Computed values

An O atom (in C6H15O3Ti; bonded to H and Ti, and to Hf of the surface) of the adsorbed product of the step O-Ti(OiPr)3* + H2O → O-Ti(OH)(OiPr)2* + iPrOH (earlier: Ti(OiPr)4 binds at O-H and loses OiPr as iPrOH) on hydroxylated monoclinic HfO2(-111), with 2.3 terminal OH and 2.3 bridging OH per nm² (coverage 0.76 per nm²) was studied in r²SCAN+rVV10 (remark: the product may have lower forms), where its bond length O-H equals 0.96 Å, its bond length O-Ti equals 1.98 Å, its bond length O-Hf (to the surface) equals 2.15 Å and its height above the adsorbate-free surface's top heavy atom equals 0.4 Å. A surface O atom (bonded to H and Zn, and to Zn of the adsorbate; 0.7 Å above the adsorbate-free surface's top heavy atom) beside the adsorbed product of the step O-ZnEt* + OH → O-Zn(OH)* + Et (earlier: ZnEt2 binds at O-H and loses Et as C2H6) on (0001) face of wurtzite-structure ZnO after hydroxylation, carrying 5.6 OH bridges per nm² (0.92 nm⁻² coverage) was studied in r²SCAN+rVV10 (remark: the slab has an unscreened polarization field; the product may have lower forms), where its bond length O-H equals 0.96 Å, its bond length O-Zn equals 2.04 Å and its bond length O-Zn (to the adsorbate) equals 1.92 Å.